At the LC-ωPBE-D3(BJ)/SMD//B3LYP-D4 level, aqueous Zr–N bond scission via acid hydrolysis with H3O⁺ in a Zr(OH)3-NHZr(OH)3 cluster representing the oxidized surface of zirconium nitride (with 3 extra water molecules treated explicitly, 1 mol L⁻¹ etchant, via hydrolysis) (remark: this method missed its lab check; includes the metal's uptake of water; the metal may hold too few waters; forms with a further bridge, which can be much lower, were left out) shows a free energy change from the separate reactants to the Zr-N bond-breaking transition state at 25 °C of -118.4 kJ mol⁻¹ and a Gibbs free energy change from the separated reactants to the product complex at 25 °C of -226.2 kJ mol⁻¹.
At the ωB97M-V/SMD//B3LYP-D4 level, the aqueous oxidation of the Ge-Ge bond of GeH2-Ge on an edge of a ten-atom cage cut from germanium and capped with H, as on a (100) face (a cluster model of germanium) by H2O2 (3 further explicit waters, etchant at 1 mol/L, one-step oxidation) (remark: this method missed its lab check; probably too high, as this functional overestimates saddles with a long O-O bond) shows a free-energy barrier relative to infinitely separated reactants, 2 Ge-O bonds form, Ge-Ge breaks, O-O breaks, H transfer, 25 °C of 172.7 kJ mol⁻¹.
According to LC-ωPBE-D3(BJ)/SMD//B3LYP-D4, the aqueous oxidation of the Si-H bond of Si-H on the dimer of a nine-atom cage cut from Si(100) and capped with H (a cluster model of silicon) by peracetic acid (etchant conc. 1 M, single-step oxidation, 3 added explicit H₂O) (remark: this method missed its lab check) has a Gibbs energy of the transition state relative to the separated reactants (Si-O forms, H-O forms, Si-H breaks, O-O breaks and H transfer, 25 °C) of 153.8 kJ mol⁻¹.
According to r²SCAN-D4/SMD//B3LYP-D4, the aqueous cleavage of the Ta-O bond of TaO(OH)2-OTaO(OH)2 (a cluster model of Ta2O5) by OH⁻ (no further explicit waters, etchant at 1 mol/L, hydrolysis) (remark: this method missed its lab check; in ωB97M-V/SMD it lies below a neighboring minimum, so is no barrier from that side; includes the metal's uptake of water; the metal may hold too few waters; with so few waters the separated reactants lie too high, so the etchant seems too reactive; forms with a further bridge, which can be much lower, were left out) has a free energy change from the separate reactants to the Ta-O bond-breaking transition state at 25 °C of -68.8 kJ mol⁻¹.
According to ωB97M-V/C-PCM//B3LYP-D4, the breaking of the germanium-hydrogen bond in GeH2(SiH3)-H (a molecular model of SiGe) by the F⁻ ion in water (direct mechanism with no adduct intermediate, 3 additional explicit waters, etchant concentration 1 mol/L) (remark: this method missed its lab check) has a Gibbs energy of the transition state relative to the separated reactants (Ge-F forms, Ge-O forms, Ge-H breaks and H transfer, 25 °C) of 166.2 kJ/mol.
According to ωB97M-V/SMD//B3LYP-D4, the aqueous oxidation of the Si-Ge bond of SiH2-Ge on an edge of a ten-atom cage cut from silicon and capped with H, as on a (100) face, with Si elsewhere (a cluster model of SiGe) by peracetic acid (etchant conc. 1 M, single-step oxidation, 3 added explicit H₂O) (remark: this method missed its lab check; a structure keeps a stray imaginary mode) has a Gibbs energy of the transition state relative to the separated reactants (Ge-O forms, Si-O forms, Si-Ge breaks, O-O breaks and H transfer, 25 °C) of 116.5 kJ/mol.
According to ωB97M-V/C-PCM//B3LYP-D4, OH⁻-mediated Sc–O bond scission in the Sc2O3 model cluster ScF2(H2O)-OSc(OH)2(H2O) in water (with 3 extra water molecules treated explicitly, 1 mol L⁻¹ etchant, via hydrolysis) (remark: this method missed its lab check; includes the metal's uptake of water; the metal may hold too few waters; forms with a further bridge, which can be much lower, were left out) has a Gibbs free energy of the TS relative to separated reactants, Sc-O cleavage with H transfer, at 25 °C of -109.5 kJ mol⁻¹ and a Gibbs free energy change from the separated reactants to the product complex at 25 °C of -125.5 kJ mol⁻¹.
At the ωB97M-V/C-PCM//B3LYP-D4 level, Ge-Si bond breaking by HF(aq) plus H3O⁺(aq) in SiGe modeled as a GeH2(OH)-SiH3 cluster (reactants plus 3 explicit H2O, preformed etchant complex conc. 1 M, direct non-adduct route) (remark: this method missed its lab check) shows a Gibbs free energy of the transition state (Ge–F formation, Ge–Si cleavage, 3 H transfers) relative to the separated reactants at 25 °C of 190.7 kJ mol⁻¹ and a Gibbs free energy change from the separated reactants to the product complex at 25 °C of -17.4 kJ mol⁻¹.
At the LC-ωPBE-D3(BJ)/SMD//B3LYP-D4 level, the aqueous cleavage of the Ge-O bond of Ge(GeH3)3-OGeH3 (a cluster model of germanium's native oxide) by H2O2 (keeping its O-O bond) (3 further explicit waters, etchant at 1 mol/L, direct path with no adduct) (remark: this method missed its lab check; no saddle was found, so a constrained structure stands in for it) shows a Gibbs energy of the transition state relative to the separated reactants (Ge-O forms and Ge-O breaks, 25 °C) of 108.8 kJ/mol.
At the LC-ωPBE-D3(BJ)/SMD//B3LYP-D4 level, neutral Y–O bond hydrolysis in Y(OH)F(H2O)–OY(OH)2(H2O) (Y2O3 cluster model) in water (hydrolysis in pure H₂O, 3 explicit waters in addition to the reactants) (remark: this method missed its lab check; includes the metal's uptake of water; the metal may hold too few waters; forms with a further bridge, which can be much lower, were left out) shows a free energy change from the separate reactants to the Y-O bond-breaking transition state at 25 °C of -34.5 kJ mol⁻¹ and a Gibbs free energy change from the separated reactants to the product complex at 25 °C of -48.7 kJ mol⁻¹.